Task: estimate the GAM result for FeCoNi3Pt3 (space group C2/m).
Answer: DOS near EF (about ±0.4 eV) 1.141 states/eV per atom, near-EF spin polarization -74.35 % and maximum local spin moment 3.300 μB

Task: estimate the HSEsol result for the (10-10) surface of Al3AsSb2 (space group P63mc) (3.7 Å film).
Answer: ionization potential (IP) 5.64 eV

Task: estimate the HISS result for the (110) surface of Ta-Ru-Co-Ga compound TaRuCoGa (space group F-43m) (6.4 Å film).
Answer: net magnetic moment μ 0.25 μB per atom

Q: What does SevenNet-0 (machine-learned potential) give for neutral manganese on the hafnium site in Sc-Hf-Mn compound ScHf2Mn9 (space group C2/m) (36-atom cell, from the pure elements)?
A: The formation energy is 1.33 eV.